Calculated properties

When strontium replacing zirconium (Sr<sub>Zr</sub>) in monoclinic ZrO<sub>2</sub> (charge -1, spin 1/2, about C1 symmetry, nucleus: Zr with 7 O at 2.03 to 2.32 Å, 3.92 Å from the atom with the most spin) is calculated with HSE06 (remark: this charge is never the stable one; the isotropic part is numerically unsure by about 3 MHz; the isotropic part lacks core polarization), the ⁹¹Zr principal hyperfine coupling constant of smallest magnitude is -4.13 MHz, the ⁹¹Zr hyperfine interaction tensor eigenvalue of second-largest magnitude is -4.25 MHz and the ⁹¹Zr hyperfine interaction tensor eigenvalue of greatest magnitude is -15.5 MHz.